According to PBE0-D3(BJ) on r2SCAN+rVV10 geometries, the reaction Si-O + NH3 → Si-NH2 + H-O of one molecule with one Si-O bond in glassy SiO2 of low density (a single typical 1.61 Å bond between the attacked Si (bound to 4 O) and the leaving O (bound to 2 Si, bond angle 146°)) (remark: barely checked against measurements; the glass is a bond-switching model; probably about 0.2 eV too low, to judge by coupled cluster on molecules; the starting state may be no true minimum) has an E_a (from the molecule's lowest state next to the bond) of 2.10 eV.